Simulation summary

Formula & System & Theory & Remark & Binding energy of occupied level 9 counted down from the HOMO, degenerate levels counted once [eV] \\
\hline
gaseous SiH(OSiH3) & name: hydrido(siloxo)silicon & G0W0@ωB97X-D3(BJ)//ωB97X-D3(BJ) & not checked against measurements & 31.0 \\